BaSrTa2O6 (space group Amm2), +2.4% [100] uniaxial strain by LAK (remark: doubtful: it includes the strain energy of another functional's geometry) => total energy per atom referenced to zero strain 5.617 meV atom⁻¹
ZnSnCSe (space group I212121), +1.5% uniaxial strain along [010] by PBE+D3 => total energy per atom referenced to zero strain 1.108 meV atom⁻¹, uniaxial stress σ (positive in tension) 1.100 GPa
ordered MoSe0.5Te1.5, free-standing 2D crystal, uniaxial Δa/a_0 = -1%, with a the shortest lattice vector by PET-OMAD-S (machine-learned potential) => total energy per atom referenced to zero strain 0.890 meV atom⁻¹, uniaxial stress as force per unit width (positive for tension) -0.876 N/m
NaLaSn2O6 (space group I-42m), ε_biax = -1% in the (110) plane by PBEsol => total energy per atom referenced to zero strain 2.749 meV atom⁻¹, average in-plane stress (σ_xx + σ_yy)/2 (tensile > 0) -3.208 GPa
Sr2InSbN4 (space group C2/m), ε_biax = -1.5% in the (001) plane by PBE => total energy per atom referenced to zero strain 4.813 meV atom⁻¹, average in-plane stress (σ_xx + σ_yy)/2 (tensile > 0) -3.444 GPa
CaMg2Bi2 (space group P-3m1), +1% strain along the [1-100] axis, no transverse cell relaxation by r²SCAN => total energy per atom referenced to zero strain 0.691 meV atom⁻¹, uniaxial stress σ (positive in tension) 0.754 GPa
Ge9Si (space group R3m), -1.5% biaxial strain in the (10-10) plane by PBE => total energy per atom referenced to zero strain 5.338 meV atom⁻¹, average in-plane stress (σ_xx + σ_yy)/2 (tensile > 0) -2.318 GPa
Al4PAs2Sb (space group R3m), +1% [0001] uniaxial strain by GFN1-xTB (tight binding) => total energy per atom referenced to zero strain 0.740 meV atom⁻¹, uniaxial stress σ (positive in tension) 1.027 GPa
TiSi2O6 (space group C222), ε_biax = -1.5% in the (001) plane by MACE-MPA-0 (machine-learned potential) => total energy per atom referenced to zero strain 2.336 meV atom⁻¹, average in-plane stress (σ_xx + σ_yy)/2 (tensile > 0) -1.560 GPa
Zr5CN4 (space group R-3m), ε_biax = +1.6% in the (10-10) plane by PET-OMat-S (machine-learned potential) => total energy per atom referenced to zero strain 8.434 meV atom⁻¹, average in-plane stress (σ_xx + σ_yy)/2 (tensile > 0) 6.759 GPa
ordered ZnSe0.8Te0.2 (space group I-4m2), ε_biax = +2% in the (100) plane by SevenNet-0 (machine-learned potential) => total energy per atom referenced to zero strain 5.538 meV atom⁻¹, average in-plane stress (σ_xx + σ_yy)/2 (tensile > 0) 1.768 GPa
In4O4SeS (space group P-6m2), ε_biax = +0.5% in the (0001) plane by AM05 => total energy per atom referenced to zero strain 0.428 meV atom⁻¹, average in-plane stress (σ_xx + σ_yy)/2 (tensile > 0) 0.919 GPa
PbZrO3 (space group Amm2), +3.38% shear strain between [001] and [010] by PET-OMAD-S+D3(BJ) (machine-learned potential) => total energy per atom referenced to zero strain 1.898 meV atom⁻¹, shear stress 1.228 GPa
La2GeBr2, sheet, +1.6% biaxial strain in its plane by PBEsol => total energy per atom referenced to zero strain 3.677 meV atom⁻¹, average in-plane stress σ_2D (+ tensile, − compressive) 1.138 N/m
α-Si3N4 (space group P31c), +4.5% shear strain between [1-100] and [0001] by PET-OMat-S (machine-learned potential) => total energy per atom referenced to zero strain 8.354 meV atom⁻¹, shear stress 5.698 GPa
WMoS2Se2, free-standing 2D crystal, ε_biax = +1.6% in plane by Stillinger-Weber (force field) => total energy per atom referenced to zero strain 6.477 meV atom⁻¹, average in-plane stress σ_2D (+ tensile, − compressive) 2.095 N/m
Cs3BrI2 (space group I4/mmm), -1.5% biaxial strain in the (001) plane by r²SCAN => total energy per atom referenced to zero strain 2.280 meV atom⁻¹, average in-plane stress (σ_xx + σ_yy)/2 (tensile > 0) -0.453 GPa
ordered Sc0.25In0.75N (space group Pm-3m), ε_biax = -3% in the (001) plane by PBEsol => total energy per atom referenced to zero strain 25.77 meV atom⁻¹, average in-plane stress (σ_xx + σ_yy)/2 (tensile > 0) -11.88 GPa
Cu2TlSe2O10 (space group C2/m), under biaxial strain of +3% in the (001) plane, other dimensions fixed by SevenNet-0 (machine-learned potential) (remark: doubtful: it relaxed to a cell whose proportions differ from the given one's by over 8%) => total energy per atom referenced to zero strain 4.572 meV atom⁻¹, average in-plane stress (σ_xx + σ_yy)/2 (tensile > 0) 1.363 GPa
InAlAsSb (space group R3m), -1.5% strain along the [0001] axis, no transverse cell relaxation by r²SCAN => total energy per atom referenced to zero strain 2.278 meV atom⁻¹, uniaxial stress σ (positive in tension) -1.705 GPa
Ga4PAs2Sb (space group Pm), ε_biax = -1.5% in the (100) plane by r²SCAN => total energy per atom referenced to zero strain 5.965 meV atom⁻¹, average in-plane stress (σ_xx + σ_yy)/2 (tensile > 0) -2.599 GPa
Ti2NbCo8Cu (space group Pmm2), -1% biaxial strain in the (001) plane by MACE-MPA-0 (machine-learned potential) => total energy per atom referenced to zero strain 1.955 meV atom⁻¹, average in-plane stress (σ_xx + σ_yy)/2 (tensile > 0) -2.563 GPa
In6AlAs4Sb3 (space group R3m), ε_biax = -1% in the (0001) plane by PBEsol => total energy per atom referenced to zero strain 2.001 meV atom⁻¹, average in-plane stress (σ_xx + σ_yy)/2 (tensile > 0) -1.058 GPa
AuZn2Sn2 (space group Ccc2), +0.75% [010] uniaxial strain by PBE (remark: doubtful) => total energy per atom referenced to zero strain 0.142 meV atom⁻¹